Computed values

* CaCl2F8 (P4/mcc): DFT-HSE06 calculated electronic band gap 5.3 eV
* Fe<sub>11</sub>Ni<sub>9</sub>Si<sub>12</sub> (Amm2): DFT-r2SCAN modulus of rigidity 78 GPa, E 205 GPa
* Cd<sub>4</sub>SiAs<sub>2</sub>Te<sub>3</sub> (C2): HSE06 with spin-orbit coupling ΔE<sub>g</sub> (smallest vertical gap minus band gap, HSE06 with SOC) 0.00 eV, HSE06 band gap reduction due to spin-orbit coupling 0.18 eV
* BaWC2 (P1): r²SCAN+rVV10 formation energy per atom 0.0 eV/atom
* CuCdSi<sub>3</sub>As<sub>5</sub> (C222<sub>1</sub>): r²SCAN+rVV10 formation energy per atom -0.1 eV/atom
* TiFe<sub>2</sub> (Fd-3m): DFT-PBEsol density 7.26 g/cm3, formation energy with respect to competing phases 13 meV per atom, N(E<sub>F</sub>) 1.57 per eV per atom
* Y<sub>2</sub>ZrGeTe<sub>6</sub> (P-1): r²SCAN+rVV10 volume per atom 33 Å^3/atom
* copper manganite (CuMn<sub>2</sub>O<sub>4</sub>) (P2<sub>1</sub>/c), transition: Néel: HSE06 fit to orders, Monte Carlo T_N (HSE06, fit to magnetic configurations) 93 K
* Mn4O5(OH)3 (Cm): r²SCAN+U density 4.48 g/cm3, formation energy with respect to competing phases 25 meV per atom
* Ba<sub>2</sub>CuO<sub>2</sub>(BO<sub>3</sub>) (P2/m): DFT-r2SCAN volume per atom 16 Å^3/atom
* ZrSe<sub>2</sub>S (Pnma): r²SCAN+rVV10 total magnetic moment per atom 0.0 μB per atom
* (2 1 1) Remeika phase Ca<sub>3</sub>Rh<sub>4</sub>Sn<sub>13</sub> surface: DFT-r2SCAN surface energy σ 0.9 J m-2
* sodium antimony hexafluoride (NaSbF<sub>6</sub>) (R-3): derived from diffusion Monte Carlo on cohesion (with LDA's fixed nodes) and from the RPA on formation and cohesion (on r²SCAN's orbitals) RPA underestimate of E<sub>coh</sub> 0.31 eV/atom
* Hf<sub>4</sub>CrNi<sub>3</sub>As<sub>4</sub> (Pm): DFT-r2SCAN modulus of rigidity 77 GPa, E 199 GPa
* Sn<sub>3</sub>O<sub>2</sub> (P2<sub>1</sub>): r²SCAN+rVV10 formation energy per atom -1.1 eV/atom
* Ca2Ru2O7 (Ima2): DFT-r2SCAN volume per atom 12 Å^3/atom